Simulation summary

rVV10 run on ordered In0.5Ga0.5Te0.25Se0.5S0.25 in Cm finished: G_VRH = 14.61 GPa, Young's modulus (Voigt–Reuss–Hill average) = 37.13 GPa, maximum zone-centre vibrational frequency of the computational cell = 261.9 cm⁻¹, formation energy referenced to the Cm phases of In4TeSe2S and Ga4TeSe2S = 12.17 meV per atom, isotropic Poisson ratio (VRH) = 0.271